## CaMg4Pd2 in P42/mnm, Cd substituting for Mg, 1 in 16
optB88-vdW results
remark: doubtful: it includes the strain energy of another functional's geometry
substitution energy: 0.01 eV

## stannite Cu2CdSnSe4 in #121, iron atom occupying a tin lattice site, 1 in 4
PET-OMat-S (machine-learned potential) results
substitution energy: 0.93 eV

## ordered GaSe0.5S0.5, 2D form
LDA results
ionization energy: 6.10 eV

## ringwoodite (Mg2SiO4), zinc atom occupying a magnesium lattice site, 1 in 16
HSE06 results
calculated widest gap near the Fermi level: 6.532 eV
calculated gap between filled and empty levels: 6.532 eV
experimental value: undoped Mg2SiO4 (forsterite, Pnma): band gap = 8.8 eV (298 K, approximate value)

## Cd1 In4 S1 Sb4 in #160
r2SCAN results
energy of formation: -0.32 eV/atom

## Ag2 Cu1 Se4 Sn1 in #82, neutral copper-on-tin antisite defect, 32-atom cell, from the pure elements
HSE06 results
remark: doubtful: it includes the strain energy of another functional's geometry
defect formation energy: 2.58 eV

## C3 Ge1 Si4 (100) in #31, 8.0 Å film
HSE06 results
remark: doubtful: it includes the strain energy of another functional's geometry
surface energy: 1.45 J/m2

## GaAl3As2Sb2 in Cm
HSE06 results
energy of formation: -0.40 eV/atom

## Au2 Cu1 Sn4 (110) in #12, 3.9 Å film
PBEsol results
remark: doubtful
density of states within about 0.2 eV of the Fermi level: 0.540 states/eV per atom

## Ca9Sn3O2 in P-3m1, Cd substituting for Ca (14-fold site), 1 in 18
r2SCAN+D3(BJ) results
calculated gap between filled and empty levels: 0.000 eV

## Ir2 Pd1 Y3 in #65, cobalt atom occupying an iridium lattice site, 12.5% Co
r2SCAN results
lattice constant a: 4.902 Å
lattice constant b: 14.69 Å
lattice constant c: 3.399 Å
mean distance from the doped site to its 8 nearest neighbours: 2.982 Å
change in volume per atom: 0.130 %

## ordered MoS1.5Te0.5 in #26
HSE06 results
calculated smallest direct gap: 1.709 eV

## AlB2-type ZrB2, magnesium atom occupying a zirconium lattice site, 1 in 8
PBEsol results
density of states within about 0.4 eV of the Fermi level: 0.139 states/eV per atom

## Cu2 Ge3 O8 (100) in #12, 4.8 Å film
PBEsol+DMFT results
remark: not the ground state
largest lasting moment of a d shell in the paramagnet: 0.937 μB
largest instantaneous moment of a d shell: 0.979 μB

## Co2 Fe2 Ni3 Pt1 in #25, neutral nickel-on-cobalt antisite defect (next to 2 Co, 4 Fe, 4 Ni and 2 Pt), 32-atom cell, from the pure elements
r2SCAN results
defect formation energy: -0.05 eV

## La1 Pd1 Ru1 Si2 in #119
rev-vdW-DF2 results
density of states within about 0.4 eV of the Fermi level: 0.554 states/eV per atom

## Ni5 Ti1 in #216
optB88-vdW results
energy of formation: -0.25 eV/atom

## eta-Ti3N2 in R-3m, (11-20) surface, 8.9 Å film
LDA results
remark: doubtful: it includes the strain energy of another functional's geometry
surface energy: 3.06 J/m2

## Ta4Mo3 in I4/mmm, Zr substituting for Ta (14-fold site), 1 in 20
N12 results
remark: doubtful: it includes the strain energy of another functional's geometry
substitution energy: 0.69 eV

## Ru1 V5 W4, (101)-oriented film, about 9 Å thick ({510} on the underlying cubic axes)
LDA results
density of states within about 0.2 eV of the Fermi level: 0.996 states/eV per atom

## As5 Ga4 In2 Sb1 in #5, tellurium atom occupying an arsenic lattice site (site 1 of 3), 1 in 10
HSE06 results
remark: doubtful: it includes the strain energy of another functional's geometry
substitution energy: 0.88 eV

## wurtz-stannite Cu2HgSiSe4, niobium atom occupying a silicon lattice site, 1 in 4
PBEsol results
net spin moment of the cell: 0.926 μB
largest spin moment on one atom: 0.428 μB

## Al2 Cu4 Ti3 in #164
PBEsol results
transverse speed of sound in a polycrystal: 3.152 km/s
elastic Debye temperature: 439.0 K

## ordered Ga0.125Al0.875N in #38
vdW-DF results
calculated widest gap near the Fermi level: 3.394 eV
calculated gap between filled and empty levels: 3.394 eV